DFT results

single Re adatom on Si(111) with one CH₃ on each top Si atom, unreacted with the surface; HSE06+D3(BJ)//r²SCAN+rVV10 (remark: the same calculation in r2SCAN+rVV10 missed its lab check; rests on an intact structure that is metastable against reacting with the surface); adsorption energy relative to the isolated gas-phase atom (positive = exothermic): 0.30 eV